Calculated properties

r²SCAN predicts that the (010) surface of La6CuSe5 (C2/m) (19.1 Å film) has a surface energy per unit area of 0.87 J/m2. GGA-PBEsol predicts that the (010) surface plane of cesium rubidium lanthanum fluoride (CsRb2LaF6) (C2/m, No. 12) (t_film = 7.0 Å) has a surface energy per unit area of 0.16 J/m2. SevenNet-0 (machine-learned potential) gives the (101) surface plane of SrNi2Ga2 intermetallic (I4/mmm, No. 139) (t_film = 11.5 Å) a surface energy per unit area of 0.82 J/m2. r²SCAN gives rocksalt ScSe(110) surface (Fm-3m, No. 225) (t_film = 9.5 Å) a surface energy per unit area of 0.90 J/m2. GGA-PBEsol predicts that InAsF6(11-20) surface (R-3, No. 148) (t_film = 11.4 Å) has a surface energy per unit area of 0.06 J/m2. PBEsol+D3(BJ) gives the (010) surface of InSn3Bi (P21/m) (6.0 Å film) (remark: doubtful: it includes the strain energy of another functional's geometry) a surface energy per unit area of 0.79 J/m2. r2SCAN+rVV10 predicts that the (100) surface of Mn2Zn5 (C2/c) (11.7 Å film) (remark: not the ground state; doubtful: it includes the strain energy of another functional's geometry) has a surface energy per unit area of 1.41 J/m2. GAM gives ordered InAs0.2Sb0.8(100) surface (I-4, No. 82) (t_film = 20.3 Å) (remark: doubtful: it includes the strain energy of another functional's geometry) a surface energy per unit area of 0.43 J/m2.